Al diffusion along the fcc Ir Σ3[1-10](112) STGB / PBEsol (remark: the same calculation in r2SCAN missed its lab check) / segregation energy from the Ir lattice interior, most stable bulk site as reference (negative = stable segregation) -0.09 eV